Calculated properties

Crystal & Space group & Case & Functional & Remark & Result \\
\hline
Hf$_3$B$_2$ & P4/mbm, #127 & - & r2SCAN meta-GGA & - & N(E) within ~0.2 eV of E$_F$ 0.906 states/eV per atom; modulus of rigidity (Hill average) 98.93 GPa; VRH Young's modulus 247.9 GPa; C11 290.8 GPa; C12 106.9 GPa; C13 113.5 GPa \\
CaCu$_3$PdZn$_2$ & Fmm2, #42 & (001) plane strained biaxially by +1.6%, remaining dimensions unchanged & r2SCAN meta-GGA & doubtful & N(E) within ~0.2 eV of E$_F$ 0.341 states/eV per atom \\
V$_4$FeIr$_5$ & P4/mmm, #123 & - & DFT-LDA & doubtful: the run may have ended in a false, metastable or unconverged electronic or spin state & N(E) within ~0.2 eV of E$_F$ 1.210 states/eV per atom; maximum atom-resolved spin moment 0.001 μB \\
beta-brass (CuZn) & Pm-3m & - & r2SCAN meta-GGA & - & N(E) within ~0.2 eV of E$_F$ 0.235 states/eV per atom; avg. Fermi velocity v$_F$ 13.45 10⁵ m/s \\
SrBa$_3$Au$_4$ & P3m1, #156 & at the lattice parameters of SrCa$_3$Au$_4$ & GGA-PBEsol & - & N(E) within ~0.2 eV of E$_F$ 0.668 states/eV per atom; modulus of rigidity (Hill average) 9.41 GPa; VRH Young's modulus 25.32 GPa; C11 88.96 GPa; C12 69.78 GPa; C13 24.11 GPa \\
FeCoPt & P6$_3$/mmc, #194 & external pressure of 4.5 GPa & GGA-PBEsol & - & N(E) within ~0.2 eV of E$_F$ 0.528 states/eV per atom; spin polarisation near the Fermi level -48.86 %; maximum atom-resolved spin moment 2.753 μB; element-resolved orbital moment for the most magnetic element 0.056 μB \\
ScAgCd$_2$ & Fm$\bar{3}$m, #225 & - & WC & - & N(E) within ~0.2 eV of E$_F$ 0.436 states/eV per atom; avg. Fermi velocity v$_F$ 5.713 10⁵ m/s \\
HfVSb & I4/mmm, #139 & (110) plane strained biaxially by +1%, remaining dimensions unchanged & HSE06 hybrid DFT & - & N(E) within ~0.2 eV of E$_F$ 0.379 states/eV per atom; energy relative to the unstrained structure 4.363 meV per atom; average in-plane stress (tensile positive) 3.601 GPa \\
Ti$_2$Sn & P6$_3$/mmc, #194 & +3% [11$\bar{2}$0] uniaxial strain, lateral dimensions fixed & r²SCAN+rVV10 & - & N(E) within ~0.2 eV of E$_F$ 0.507 states/eV per atom; energy relative to the unstrained structure 11.13 meV per atom; longitudinal stress in uniaxial tension (+) or compression (−) 6.399 GPa \\
NbCoSe2 & P-4m2 & +1.2% biaxial strain in the (001) plane & r²SCAN+rVV10 & - & N(E) within ~0.2 eV of E$_F$ 0.504 states/eV per atom; avg. Fermi velocity v$_F$ 2.451 10⁵ m/s; spin polarisation near the Fermi level 26.61 %; maximum atom-resolved spin moment 1.407 μB; element-resolved orbital moment for the most magnetic element 0.047 μB; energy relative to the unstrained structure 2.643 meV per atom \\
Hf$_2$CAs & P6$_3$/mmc, #194 & (0001) in-plane biaxial strain of +2% & v2-sregTM & - & N(E) within ~0.2 eV of E$_F$ 0.427 states/eV per atom \\
MnB & Cmcm & +1.6% biaxial strain in the (010) plane & HISS & - & N(E) within ~0.2 eV of E$_F$ 0.239 states/eV per atom; spin polarisation near the Fermi level -20.42 %; maximum atom-resolved spin moment 2.944 μB \\